Computed values

With mBEEF, we obtain for VW$_{3}$Se$_{6}$Te$_{2}$ (P$\bar{6}$m2, No. 187) a DOS spin polarization near E$_{F}$ of -44.15 % and a largest on-site spin moment of 1.103 Bohr magnetons.